Simulation summary

Crystal; Symmetry; Case; Method; Remark; Result; measured
bcc chromium metal; -; under +4.5% shear between [001] and [110]; BLYP; -; theoretical band gap 0.0 eV; unstrained Cr (bcc, Im-3m): band gap 0 eV (a metal, no gap)
Pb₄Se₃SnTe₂; I4mm; -; HSE06; -; atomic volume 31 A^3/atom; -
Br₃PbTl; Pm3̄m; -; PET-OMAD-S (machine-learned potential); -; "GH 5.66 GPa; E_Hill 15.66 GPa; ΔE (vs. Pnma phase) 134.3 meV per atom; VRH Poisson's ratio 0.385"; -
B2 MoW; -; biaxial ε∥ = -1%, (001) plane; PBEsol; -; atomic volume 15 A^3/atom; -
SSeZn₂; Cm; +1% axial strain in the [100] direction; LDA; -; theoretical band gap 1.6 eV; -
NaSeO2F; P21/m; -; PBEsol; -; me* 1.70 m0; -
La₂NiO₆V; R3̄; biaxial ε∥ = +1%, (0001) plane; PBEsol; not the ground state; atomic volume 12 A^3/atom; -
O₈Sr₆Ta; Fm3̄m; biaxial ε∥ = -1%, (001) plane; revTPSS; -; theoretical band gap 0.0 eV; -
CaGd₂NiO₅; Immm; -; PET-OMat-S (machine-learned potential); -; lowest zone-center optical phonon frequency (negative if imaginary) -165.2 cm⁻¹; -
Ni₇Ta; P6̄m2; -; r2SCAN; doubtful: the average over energy may be far from the value at the Fermi level itself, and can even change the other way; DOS within ~0.2 eV of EF 1.341 states/eV per atom; -
K2NiF4-type calcium orthogermanate; I4/mmm; (100)-plane biaxial strain: +1.5%, cell clamped out of plane; r2SCAN; -; me* 0.42 m0; -
TiNiAl; P63/mmc; -; HSE06; -; K0 147 GPa; -
C₂₀H₁₆Br₂; P1̄; biaxial ε∥ = -1.6%, (001) plane; HSE06+D3; -; "distance from hydrogen to the furthest atom in its first coordination sphere 1.086 angstrom; strain perpendicular to the (001) plane 0.763 %"; -
Ba₂S₃Zn; Pnma; -; HSE06; -; distance from sulfur to the furthest atom in its first coordination sphere 2.457 angstrom; -
Cd₄Se₇Sn₄Te; Pmm2; at the lattice parameters of Cd₄Zn₄Se₇Te; SOGGA; -; DOS within ~0.4 eV of EF 0.317 states/eV per atom; -
AlBr₆Ca; Fm3̄m; -; HSE06; -; theoretical band gap 0.0 eV; -